According to transition-state theory on r2SCAN+rVV10 (no better than guessing on published processes), the initial uptake of bis(cyclopentadienyl)cobalt after the inhibitor acetylacetone (enol) (100 Pa; a full layer wherever it stays) on bare Cu(111) vs. methylated a-SiO2 as a SiOCH model (2.8 nm⁻² Si-CH3, 1.4 nm⁻² OH) (under 10 Pa of precursor) (remark: this method missed its lab check on sticking probabilities; first steps on ideal surfaces, not a film's selectivity; one patch of a glass that a learned potential made; the limits are for a further step that takes 1 s or no time; the slab may have a lower form; this approach missed its lab check on selectivity; uptake on Cu(111) is rough) has a lower bound on log10(r_uptake on Cu(111) / r_uptake on SiOCH) at 250 °C of -3.1, a lower bound on log10(r_uptake on Cu(111) / r_uptake on SiOCH) at 350 °C of -3.4, an upper limit of log10(R_Cu(111)/R_SiOCH) for uptake at 250 °C of -0.7 and an upper limit of log10(R_Cu(111)/R_SiOCH) for uptake at 350 °C of -0.5.